Computed values

Ca2LaO6Ta (Pc), silver dopant on a calcium site (4-fold site), 1 out of 8 by r2SCAN => unit-cell edge length a 5.669 angstrom, lattice constant b 5.936 angstrom, lattice parameter c 9.865 angstrom, mean dopant–neighbour distance over the 4 closest atoms 2.261 angstrom, change in cell volume per atom 0.453 %
SbSc5Si2 (Fmmm), hafnium dopant on a scandium site (9-fold site), 1 out of 20 by HSE03 => DOS within ~0.4 eV of E_F 0.911 states/eV per atom
Al2In6P7Sb (R3m), ruthenium dopant on an indium site (site 2 of 6), 1 out of 18 by r2SCAN (remark: doubtful: the moment doesn't fit the electron count, so bands are partly filled on this k-mesh) => total spin moment m_s of the cell 1.25 μB, maximum spin magnetic moment on a single atom 0.571 μB
Fe6V7(10-11) surface (R-3m), thickness t = 4.0 Å by r2SCAN (remark: doubtful) => surface energy per unit area 2.68 J/m2
D022 Al3Nb by PBEsol+DMFT => theoretical band-gap energy 0.00 eV; vs experiment: Al3Nb (phase not stated): band gap 0 eV (metallic, no gap)
GaIn5Y6 (C2/m), neutral yttrium vacancy (next to 1 Ga, 7 In and 6 Y), 36-atom supercell by HSEsol => DOS within ~0.4 eV of E_F 0.460 states/eV per atom
MnP-type SV(110) surface, thickness t = 6.9 Å by HSE06 => DOS within ~0.2 eV of E_F 0.404 states/eV per atom
Ag3Al4AuSr2 (C222), silicon dopant on an aluminum site (site 2 of 3), 1 out of 12 by PBEsol => energy of substitution 0.16 eV
1T-TaS2 (P-3m1), I substituting for S, 5.56% I by LAK => DOS within ~0.4 eV of E_F 0.287 states/eV per atom
LiNbO3-type MgO3Ti (R3c), manganese dopant on a titanium site, 25% Mn substitution by vdW-DF-cx => total spin moment m_s of the cell 3 μB, maximum spin magnetic moment on a single atom 2.551 μB
Y2Pt3AlSi4 (P-4m2), neutral Pt vacancy (4-fold site), 30-atom cell, from the pure elements by r2SCAN => energy of formation 3.29 eV
As6La5Y (C2/m) by PBEsol => compression modulus 73 GPa